Simulation summary

[PBEsol] B₃AsO₆ (space group P2₁2₁2₁): magnetic moment = 0.0 μB per atom
[HSE06 (on a learned potential's structures, which DFT didn't relax again where its forces were small, with any size correction from that potential's own relaxations, and in HSE06's lattice)] cubic Zn₂Ti₃O₈, ion: Cu, by: interstitial, directions: 1: HSE06 migration barrier of interstitial Cu along the lowest-energy path = 2.04 eV
[r2SCAN+rVV10] In₆Sb₂As₃P (space group P1): mean atomic volume = 30 Å³ per atom
[r2SCAN] CaYZn17 (space group R3m), (11-20) surface: surface energy γ = 1.1 J/m2
[r2SCAN] MnTi3N4 (space group Pm-3m): bulk modulus K = 266 GPa
[an estimate of Ce³⁺'s light (r2SCAN+U ΔSCF and a learned potential's force constants)] Cs₂BaSrH₆ (space group P2₁/c): estimated ΔE_Stokes(Ce³⁺) = 0.33 eV, estimated PL linewidth of each Ce(III) doublet component at T = 300 K = 322 meV
[r2SCAN] V₅TcNi₂ (space group P-4m2): rigidity modulus = 108 GPa, Young's modulus = 279 GPa
[r2SCAN] K₉HC₁₃O(OH)₈ (space group P-1): mean atomic volume = 13 Å³ per atom
[HSE06] FeGaO3 (space group R-3): mean atomic volume = 10 Å³ per atom
[r2SCAN] Na₂GaF₅ (space group Cmcm): magnetic moment = 0.0 μB per atom
[r2SCAN+U] CrSb₂O₆ (space group C2/c): Wulff-averaged surface energy = 0.92 J/m2, percentage area of the main crystallographic form in the equilibrium habit = 51 %, flatness of the minimum-surface-energy crystal shape = 2.11, elongation of the Wulff shape = 1.15, 5 nm particle formation energy = -1.755 eV per atom
[r2SCAN] Tm₂O₂Te (space group I4/mmm): rigidity modulus = 46 GPa, Young's modulus = 120 GPa